Computed values

ωB97M-V/SMD//B3LYP-D4 predicts that the second transition state in the aqueous cleavage of the B-O bond of B(OH)F-OSi(OH)3 (a cluster model of borosilicate glass) by HF with HCl (3 further explicit waters, etchant at 1 mol/L, its parts already together, associative path; at this point: H transfer) has a Wiberg bond index (WBI) for the B-O bond to the departing group of 0.64, an IAO atomic charge at the B centre of 1.03 e and a leaving-oxygen IAO charge of -0.80 e.

ωB97M-V/SMD//B3LYP-D4 predicts that the second intermediate in the aqueous cleavage of the B-O bond of BF2-OSi(OH)3 (a cluster model of borosilicate glass) by H3PO4 with H3O⁺ (3 further explicit waters, etchant at 1 mol/L, its parts already together, associative path; at this point: adduct) has a Wiberg bond index (WBI) for the B-O bond to the departing group of 0.59, an IAO atomic charge at the B centre of 1.03 e and a leaving-oxygen IAO charge of -0.76 e.